DFT results

## gaseous P(NEtMe)(OH), name: (ethylmethylamido)(hydroxo)phosphorus
ωB97M-V//ωB97X-D3(BJ) results
remark: not checked against measurements
IE_ad: 5.77 eV

## gaseous ScCl(OSiMe3), name: chloro(trimethylsiloxo)scandium
ωB97M-V//ωB97X-D3(BJ) results
remark: not checked against measurements
first adiabatic ionization energy (cation relaxes to a rearranged structure): 6.08 eV

## gaseous Fe(CO)3(PF3), name: tricarbonyl(trifluorophosphine)iron
ωB97M-V//ωB97X-D3(BJ) results
remark: not checked against measurements; a ground state's spin is unsure
IE_ad: 7.12 eV
AEA: 2.20 eV

## gaseous Cr(CO)4(PMe3), name: tetracarbonyl(trimethylphosphine)chromium
PBE0-D3(BJ)//ωB97X-D3(BJ) results
remark: not checked against measurements; the double hybrid and the other functionals disagree; a ground state's spin is unsure
IE_ad: 6.84 eV

## gaseous Sc(NMe2)(OH), name: (dimethylamido)(hydroxo)scandium
ωB97M-V//ωB97X-D3(BJ) results
remark: not checked against measurements
IE_ad: 5.52 eV

## gaseous CrCp(CO)(NO), name: carbonyl(cyclopentadienyl)(nitrosyl)chromium
PBE0-D3(BJ)//ωB97X-D3(BJ) results
remark: not checked against measurements; a ground state's spin is unsure
IE_ad: 7.27 eV

## gaseous SeCl(OtBu), name: (tert-butoxo)chloroselenium
r2SCAN-D4//ωB97X-D3(BJ) results
remark: not checked against measurements; the ion is at best metastable
IE_ad: 8.15 eV

## gaseous AlMe2(hmds), name: (bis(trimethylsilyl)amido)dimethylaluminium
B2GP-PLYP-D3(BJ)//ωB97X-D3(BJ) results
remark: not checked against measurements
IE_ad: 7.97 eV